DFT results

compound & theory & calculated band gap by ACBN0 [eV] & lab value \\
\hline
beta′-MoO$_3$ & PBEsol with ACBN0's U's & 2.46 & MoO3 (Pnma): optical gap = 3.05 eV (direct edge, optical spectra) \\